{"formula": "oxygen interstitial near the heterointerface of an amorphous ZrO2 film on amorphous Al2O3", "case": "5.5 Å into the amorphous Al2O3 from interface 1, bonded to 2 Al + 1 O at charge 0, bonded to 4 Al at charge -2, Fermi level at the VBM of amorphous ZrO2, against O2 molecules", "xc": "HSE06 hybrid DFT", "remark": "one site in one model; includes a wider rearrangement of the stack; not checked against measurements", "E^f (q = -1) [eV]": 3.17, "E^f (q = -2) [eV]": 4.95}
{"formula": "Ru(acac)(CO) adsorbed on Al/Ru-terminated RuAl(110)", "case": "acac: acetylacetonate", "xc": "r²SCAN+rVV10//rev-vdW-DF2", "remark": "the same calculation in rev-vdW-DF2 missed its lab check; the slab's lower magnetic state isn't used", "formation energy (reference phases: Ru(s), CH4(g), H2O(g), H2(g)) [eV]": 6.07}
{"formula": "CH3C(O)CHC(CH2)O surface species on a Ni2Al3(10-11) slab with aluminum termination", "xc": "rev-vdW-DF2", "remark": "this method missed its lab check", "formation energy taking CH4(g), H2O(g) and H2(g) as reference states [eV]": 1.86}
{"formula": "CCHCHCHC adsorbed on Ru/Si-terminated CsCl-type RuSi(110) precovered with 14.4 Si per nm²", "case": "0.97 nm² cell", "xc": "optB88-vdW//rev-vdW-DF2", "remark": "the same calculation in rev-vdW-DF2 missed its lab check on clean surfaces; the surface itself rearranges", "formation energy (reference species: CH4(g), H2(g)) [eV]": 5.34, "change in adsorption energy relative to the clean surface (positive = weaker binding) [eV]": -1.18}